Mg3NiO4 (I4/mmm, #139), plane: (0 1 0), along: 1 0 0 by DFT-PBEsol => ideal shear strength 26.3 GPa, shear strain at the peak stress 25 %
FeRhAl2 (P4/mmm), plane: (0 0 1), along: 1 0 0 by DFT-r2SCAN => ideal shear strength 18.1 GPa, shear strain at the peak stress 20 %
TaO (Pm-3m, #221), plane: (1 1 1), along: 1 -1 0 by DFT-r2SCAN => ideal shear strength 33.4 GPa, shear strain at the peak stress 25 %
LaAlO3 (I4/mcm, #140), plane: (0 0 1), along: 1 1 0 by DFT-r2SCAN => ideal shear strength 35.0 GPa, shear strain at the peak stress 26 %